Simulation summary

anatase TiO2 with 1 Er for Ti and 1 interstitial H in 16 formula units, lowest arrangement found, stress-free, space group Pm by r²SCAN+rVV10 (remark: not checked against measurements) => smallest unit-cell parameter 3.796 angstrom, median of the lattice constants a, b and c 3.797 angstrom, longest unit-cell edge 9.695 angstrom, unit-cell volume per formula unit (V/Z) 34.93 Å³, maximum displacement d_max from ideal sites 0.54 angstrom